Simulation summary

monoclinic Mg₃Mn₂Ti₅N₁₀ (magnesium manganese titanium nitride) [P2₁/m] was studied in r2SCAN, where its bulk modulus B0 equals 214 GPa.
Within r2SCAN+rVV10, rhombohedral GeSb₂Se₄ [R3m] is found to have a bulk modulus B0 of 37 GPa.